First-principles data

| compound | space group | system | functional | remark | result |
|---|---|---|---|---|---|
| rhombohedral bismuth(III) selenide | - | substitutional Gd on the Bi site, Δμi = 0 for all elements, relative to the elemental phases | rev-vdW-DF2 with HSE06 band edges | the guest's 4f shell is frozen; not checked against measurements | formation energy with Fermi level in mid gap -3.60 eV; most stable charge with Fermi level in mid gap 0.00 e |
| monoclinic HfO2 | P21/c | Nb on Hf's site next to Y on Hf's site, charge -1, spin 1/2, about C1 symmetry, nucleus: Hf with 7 O at 2.01 to 2.28 Å, 3.4 Å from the atom with the most spin | r2SCAN on HSE06 geometries | hardly checked against measurements for such a metal; the isotropic part lacks core polarization | isotropic ¹⁷⁷Hf hyperfine coupling a 4.55 MHz; axial ¹⁷⁷Hf hyperfine coupling b (A∥ = a + 2b) 0.48 MHz |